r2SCAN meta-GGA gives Mn₃Mo₂CrFe₆ (Immm) (remark: doubtful) a bulk modulus of 120 GPa.
DFT (PBEsol) gives IrKSe₂ (R3̄m) a bulk modulus of 61 GPa.